Simulation summary

Calculations on RuO4(ad) → RuO3(ad) + O(ad) on RuSi(110) (CsCl prototype, Ru/Si-terminated) with N(CH3)2 precoverage 4.1 nm⁻² (0.97 nm² cell) with harmonic transition-state theory on optB88-vdW//rev-vdW-DF2 (remark: the same calculation in rev-vdW-DF2 missed its lab check on clean surfaces' barriers; the surface itself rearranges; the layer rearranges into a higher form than its reference, and a lower one may exist; an adsorbed state may be short-lived; only an estimate, as no saddle converged; may be too fast, as any rise to the separated fragments isn't counted) yield a log10 of the rate constant of the forward reaction in s⁻¹ at 200 °C of -1.9, a log10 of the rate constant of the forward reaction in s⁻¹ at 300 °C of 0.8 and a log10 of the rate constant of the forward reaction in s⁻¹ at 400 °C of 2.7.